{"compound": "Ba3Co3(TeO6)(PO4)2", "space_group": "P321", "method": "r2SCAN+U", "average atomic basin volume of barium from Bader analysis [Å^3]": 24.6, "average atomic basin volume of cobalt from Bader analysis [Å^3]": 10.8, "average atomic basin volume of phosphorus from Bader analysis [Å^3]": 2.9, "average atomic basin volume of tellurium from Bader analysis [Å^3]": 8.5, "average atomic basin volume of oxygen from Bader analysis [Å^3]": 15.2}
{"compound": "monoclinic Rb2LiNp2S6", "space_group": "C2/m, no. 12", "method": "r2SCAN+rVV10", "average atomic basin volume of rubidium from Bader analysis [Å^3]": 28.3, "average atomic basin volume of lithium from Bader analysis [Å^3]": 4.2, "average atomic basin volume of neptunium from Bader analysis [Å^3]": 18.6, "average atomic basin volume of sulfur from Bader analysis [Å^3]": 33.5}
{"compound": "monoclinic Ba2CeTiO6", "space_group": "C2/m, no. 12", "method": "r2SCAN", "average atomic basin volume of barium from Bader analysis [Å^3]": 22.7, "average atomic basin volume of cerium from Bader analysis [Å^3]": 14.8, "average atomic basin volume of titanium from Bader analysis [Å^3]": 6.9, "average atomic basin volume of oxygen from Bader analysis [Å^3]": 13.6}
{"compound": "tetragonal CsRh2As2", "space_group": "I4/mmm, no. 139", "method": "r2SCAN", "average atomic basin volume of cesium from Bader analysis [Å^3]": 34.4, "average atomic basin volume of rhodium from Bader analysis [Å^3]": 18.7, "average atomic basin volume of arsenic from Bader analysis [Å^3]": 24.1}
{"compound": "tetragonal BaRu2Ga2B", "space_group": "P4/mmm, no. 123", "method": "r2SCAN", "average atomic basin volume of barium from Bader analysis [Å^3]": 25.2, "average atomic basin volume of ruthenium from Bader analysis [Å^3]": 18.3, "average atomic basin volume of gallium from Bader analysis [Å^3]": 18.6, "average atomic basin volume of boron from Bader analysis [Å^3]": 9.6}
{"compound": "Ti4ZnSiN2", "space_group": "P-6m2", "method": "r2SCAN", "average atomic basin volume of titanium from Bader analysis [Å^3]": 9.6, "average atomic basin volume of zinc from Bader analysis [Å^3]": 20.4, "average atomic basin volume of silicon from Bader analysis [Å^3]": 19.9, "average atomic basin volume of nitrogen from Bader analysis [Å^3]": 11.2}
{"compound": "BaInIrO6", "space_group": "P312", "method": "r2SCAN", "average atomic basin volume of barium from Bader analysis [Å^3]": 26.2, "average atomic basin volume of indium from Bader analysis [Å^3]": 12.2, "average atomic basin volume of iridium from Bader analysis [Å^3]": 10.2, "average atomic basin volume of oxygen from Bader analysis [Å^3]": 15.8}
{"compound": "orthorhombic YZrFe10", "space_group": "Pmmm, no. 47", "method": "r2SCAN", "average atomic basin volume of yttrium from Bader analysis [Å^3]": 14.8, "average atomic basin volume of zirconium from Bader analysis [Å^3]": 14.9, "average atomic basin volume of iron from Bader analysis [Å^3]": 14.3}
{"compound": "trigonal CaAgIrF6", "space_group": "P-31c, no. 163", "method": "r2SCAN", "average atomic basin volume of silver from Bader analysis [Å^3]": 20.3, "average atomic basin volume of calcium from Bader analysis [Å^3]": 12.3, "average atomic basin volume of iridium from Bader analysis [Å^3]": 14.6, "average atomic basin volume of fluorine from Bader analysis [Å^3]": 14.7}
{"compound": "monoclinic Sr2Mg2Cu", "space_group": "C2/c, no. 15", "method": "r2SCAN", "average atomic basin volume of strontium from Bader analysis [Å^3]": 25.0, "average atomic basin volume of magnesium from Bader analysis [Å^3]": 27.4, "average atomic basin volume of copper from Bader analysis [Å^3]": 47.7}
{"compound": "KMnBr3", "space_group": "Pnma", "method": "r2SCAN+U+rVV10", "average atomic basin volume of potassium from Bader analysis [Å^3]": 21.0, "average atomic basin volume of manganese from Bader analysis [Å^3]": 12.4, "average atomic basin volume of bromine from Bader analysis [Å^3]": 35.6}
{"compound": "Ti4VN4", "space_group": "I4/m", "method": "r2SCAN", "average atomic basin volume of titanium from Bader analysis [Å^3]": 8.8, "average atomic basin volume of vanadium from Bader analysis [Å^3]": 12.8, "average atomic basin volume of nitrogen from Bader analysis [Å^3]": 11.1}
{"compound": "tetragonal ZrTa2Al", "space_group": "P4mm, no. 99", "method": "r2SCAN", "average atomic basin volume of zirconium from Bader analysis [Å^3]": 16.5, "average atomic basin volume of tantalum from Bader analysis [Å^3]": 20.2, "average atomic basin volume of aluminum from Bader analysis [Å^3]": 17.8}
{"compound": "trigonal MoOF", "space_group": "P3m1, no. 156", "method": "r2SCAN+U+rVV10", "average atomic basin volume of molybdenum from Bader analysis [Å^3]": 13.8, "average atomic basin volume of oxygen from Bader analysis [Å^3]": 12.8, "average atomic basin volume of fluorine from Bader analysis [Å^3]": 11.5}
{"compound": "CoMn2O6", "space_group": "P-31m", "method": "r2SCAN+U+rVV10", "average atomic basin volume of cobalt from Bader analysis [Å^3]": 6.8, "average atomic basin volume of manganese from Bader analysis [Å^3]": 6.8, "average atomic basin volume of oxygen from Bader analysis [Å^3]": 12.0}
{"compound": "trigonal TlTaTeO6", "space_group": "P312, no. 149", "method": "r2SCAN", "average atomic basin volume of thallium from Bader analysis [Å^3]": 31.8, "average atomic basin volume of tantalum from Bader analysis [Å^3]": 9.3, "average atomic basin volume of tellurium from Bader analysis [Å^3]": 8.7, "average atomic basin volume of oxygen from Bader analysis [Å^3]": 16.2}
{"compound": "elpasolite Cs2KAlF6", "space_group": "Fm-3m", "method": "r2SCAN", "average atomic basin volume of cesium from Bader analysis [Å^3]": 32.5, "average atomic basin volume of potassium from Bader analysis [Å^3]": 18.1, "average atomic basin volume of aluminum from Bader analysis [Å^3]": 3.1, "average atomic basin volume of fluorine from Bader analysis [Å^3]": 14.7}
{"compound": "MoAlGe", "space_group": "P3212", "method": "r2SCAN", "average atomic basin volume of molybdenum from Bader analysis [Å^3]": 19.2, "average atomic basin volume of aluminum from Bader analysis [Å^3]": 7.6, "average atomic basin volume of germanium from Bader analysis [Å^3]": 18.0}
{"compound": "orthorhombic Ti2NbSnN", "space_group": "Cmcm, no. 63", "method": "r2SCAN", "average atomic basin volume of titanium from Bader analysis [Å^3]": 10.9, "average atomic basin volume of niobium from Bader analysis [Å^3]": 16.8, "average atomic basin volume of tin from Bader analysis [Å^3]": 26.6, "average atomic basin volume of nitrogen from Bader analysis [Å^3]": 11.0}
{"compound": "triclinic C3H6Cl9N7OP6", "space_group": "P-1, no. 2", "method": "r2SCAN+rVV10", "average atomic basin volume of carbon from Bader analysis [Å^3]": 8.0, "average atomic basin volume of hydrogen from Bader analysis [Å^3]": 6.1, "average atomic basin volume of phosphorus from Bader analysis [Å^3]": 4.3, "average atomic basin volume of oxygen from Bader analysis [Å^3]": 14.5, "average atomic basin volume of nitrogen from Bader analysis [Å^3]": 17.8, "average atomic basin volume of chlorine from Bader analysis [Å^3]": 32.1}
{"compound": "orthorhombic TaVRh", "space_group": "Amm2, no. 38", "method": "r2SCAN", "average atomic basin volume of tantalum from Bader analysis [Å^3]": 16.1, "average atomic basin volume of vanadium from Bader analysis [Å^3]": 11.1, "average atomic basin volume of rhodium from Bader analysis [Å^3]": 17.9}
{"compound": "orthorhombic ScMg5Rh6", "space_group": "Cmmm, no. 65", "method": "r2SCAN", "average atomic basin volume of scandium from Bader analysis [Å^3]": 9.7, "average atomic basin volume of magnesium from Bader analysis [Å^3]": 5.2, "average atomic basin volume of rhodium from Bader analysis [Å^3]": 24.1}
{"compound": "orthorhombic YZnGa", "space_group": "Immm, no. 71", "method": "r2SCAN", "average atomic basin volume of yttrium from Bader analysis [Å^3]": 16.4, "average atomic basin volume of zinc from Bader analysis [Å^3]": 20.2, "average atomic basin volume of gallium from Bader analysis [Å^3]": 23.6}
{"compound": "orthorhombic ZrW6Mo5", "space_group": "Immm, no. 71", "method": "r2SCAN", "average atomic basin volume of zirconium from Bader analysis [Å^3]": 12.6, "average atomic basin volume of tungsten from Bader analysis [Å^3]": 17.4, "average atomic basin volume of molybdenum from Bader analysis [Å^3]": 15.4}
{"compound": "hexagonal CuBr", "space_group": "P6_3/mmc, no. 194", "method": "r2SCAN", "average atomic basin volume of copper from Bader analysis [Å^3]": 15.6, "average atomic basin volume of bromine from Bader analysis [Å^3]": 29.0}
{"compound": "tetragonal MgIr2Al", "space_group": "P4/mmm, no. 123", "method": "r2SCAN", "average atomic basin volume of magnesium from Bader analysis [Å^3]": 4.5, "average atomic basin volume of iridium from Bader analysis [Å^3]": 23.2, "average atomic basin volume of aluminum from Bader analysis [Å^3]": 4.7}
{"compound": "AuIn5", "space_group": "C2/m", "method": "r2SCAN", "average atomic basin volume of gold from Bader analysis [Å^3]": 24.6, "average atomic basin volume of indium from Bader analysis [Å^3]": 25.2}
{"compound": "orthorhombic CrPd4Ag", "space_group": "Pmmm, no. 47", "method": "r2SCAN", "average atomic basin volume of chromium from Bader analysis [Å^3]": 11.1, "average atomic basin volume of palladium from Bader analysis [Å^3]": 16.2, "average atomic basin volume of silver from Bader analysis [Å^3]": 15.2}
{"compound": "monoclinic Sr2PuVO6", "space_group": "P2_1/c, no. 14", "method": "r2SCAN+U", "average atomic basin volume of strontium from Bader analysis [Å^3]": 16.3, "average atomic basin volume of plutonium from Bader analysis [Å^3]": 15.5, "average atomic basin volume of vanadium from Bader analysis [Å^3]": 6.9, "average atomic basin volume of oxygen from Bader analysis [Å^3]": 13.5}
{"compound": "Cs3BaMg2Br9", "space_group": "P-3m1", "method": "r2SCAN+rVV10", "average atomic basin volume of cesium from Bader analysis [Å^3]": 40.8, "average atomic basin volume of barium from Bader analysis [Å^3]": 26.3, "average atomic basin volume of magnesium from Bader analysis [Å^3]": 6.0, "average atomic basin volume of bromine from Bader analysis [Å^3]": 40.8}
{"compound": "monoclinic Ag(C8H6ON4S)(PF6)", "space_group": "Cm, no. 8", "method": "r2SCAN+rVV10", "average atomic basin volume of silver from Bader analysis [Å^3]": 19.9, "average atomic basin volume of carbon from Bader analysis [Å^3]": 9.1, "average atomic basin volume of phosphorus from Bader analysis [Å^3]": 2.1, "average atomic basin volume of oxygen from Bader analysis [Å^3]": 15.9, "average atomic basin volume of nitrogen from Bader analysis [Å^3]": 13.1, "average atomic basin volume of hydrogen from Bader analysis [Å^3]": 5.3}
{"compound": "orthorhombic Y7Ru2Bi2", "space_group": "Imm2, no. 44", "method": "r2SCAN", "average atomic basin volume of yttrium from Bader analysis [Å^3]": 19.4, "average atomic basin volume of ruthenium from Bader analysis [Å^3]": 40.1, "average atomic basin volume of bismuth from Bader analysis [Å^3]": 43.6}